DFT results

V3TiC4 (Cmmm)
functional: HSE06
calculated bandgap: 0.00 eV

ordered Ba0.375Sr0.625Ge2 (Pm)
functional: r2SCAN
hole eff. mass (directional harmonic avg.): 0.367 mₑ

VMo2Mn (F-43m)
functional: MACE-MPA-0 (machine-learned potential)
vL (polycrystal): 6.405 km/s
aggregate shear-wave velocity VS: 3.198 km/s
Debye temperature from elastic wave velocities: 442.9 K

La6Al3GaGe2 (C2)
functional: PET-MAD-S 1.6 (machine-learned potential)
ΔEf: -0.67 eV per atom

Li5InO4 (C2/m)
functional: GAM
mean clamped-ion dielectric constant: 3.365
direction-averaged n(0): 1.834

Cd4SSe2Te (P3m1)
functional: CAM-B3LYP
calculated bandgap: 3.32 eV

Sc2AlN3 (P2_1/m)
functional: r2SCAN
remark: doubtful
effective mass of electrons: 0.34 mₑ

ZnInPS (R3m)
functional: PBEsol
lowest zone-center optical phonon frequency (negative if imaginary): 58.05 cm⁻¹

HfNiAg (I4mm)
functional: BEEF-vdW
average volume per atom: 16.8 Å³ per atom

W (Im-3m), +2.25% uniaxial strain along [110]
functional: r2SCAN
ρ: 19.02 g/cm^3
avg. NN distance rNN: 2.726 Å
minimum first-shell coordination distance d_min of W: 2.726 Å
longest W–X distance (X = first-shell neighbor): 2.780 Å
average lateral strain: -0.649 %
experiment: unstrained W (cubic, Im-3m): density = 19.3 g/cm³

Y4PdZn (P4/mmm)
functional: LDA
average volume per atom: 23.9 Å³ per atom

InGa2N2Sb (Cm)
functional: r²SCAN+rVV10+SOC
ΔEf: -0.09 eV per atom

La5YAl2C2 (I4/mmm)
functional: SCAN+rVV10
remark: doubtful: it includes the strain energy of another functional's geometry
excess enthalpy over a mechanical mixture of Pm-3m Y3AlC and Pm-3m La3AlC: 17.30 meV per atom

KLaSe2 (R-3m)
functional: r2SCAN
calculated min. direct gap: 3.000 eV

ordered Mg0.5Zn0.5O (P4/nmm), pressure: 2 GPa
functional: r²SCAN0
calculated bandgap: 5.11 eV
experiment: Mg0.5Zn0.5O (alloy): band gap = 4.5 eV (film)

CsNa2Sb (Fm-3m)
functional: PET-OMat-S (machine-learned potential)
lowest zone-center optical phonon frequency (negative if imaginary): 56.75 cm⁻¹